DFT results

* tetragonal RuO2 in P42/mnm, tetragonal: DFT (LDA) spin contribution to the Ru magnetic moment 0.00 μ_B
* layered perovskite Sr2RuO4 in I4/mmm: optB86b-vdW spin contribution to the Ru magnetic moment 0.00 μ_B